First-principles data

[HSE06 ΔSCF on r2SCAN geometries] InGaZnO4 in a low-density amorphous state at 5.53 g/cm³, In atom (with a share of the trapped electrons; neighbours O at 2.09, 2.11, 2.23 and 2.39 Å; nearest metal In at 2.87 Å; 3.2 Å from the defect) at interstitial H (charge -1; as a hydroxyl; nearest metals Ga at 2.3 Å, Zn at 2.6 Å, In at 2.8 Å, In at 2.8 Å and Zn at 2.9 Å) (remark: not checked against measurements; a learned potential made the glass; it may ionize in a larger cell; metals trap two of the electrons, and in HSE06 such forms are almost never as stable as charge +1; includes a lasting rearrangement of the glass; without the cell's charged background, about 0.2 eV higher per unit of positive charge): core-electron binding energy shift ΔCEBE of In 3d from the In mean in the defect-free film = -0.65 eV